{"compound": "Hf3Rh2In3", "space_group": "P31m", "system": "Zn substituting for In, 1 in 18", "method": "DFT-PBEsol", "substitutional energy [eV]": 0.3}
{"compound": "tetragonal Co₂PdSi₂", "space_group": "P4/mbm", "method": "DFT-PBEsol", "enthalpy of formation [eV atom⁻¹]": -0.6}
{"compound": "trigonal S₃Sn₂Te", "space_group": "P3m1", "system": "Ge-on-Sn substitution (next to 3 S and 3 Te), 1 out of 8", "method": "DFT (LDA)", "density of states N(E) averaged over approximately E_F ± 0.4 eV [states/eV per atom]": 0.281}
{"compound": "(100) orthorhombic BiCaLi surface", "space_group": "Pnma", "system": "t_film = 3.8 Å", "method": "vdW-DF-C09", "ionization energy [eV]": 2.6}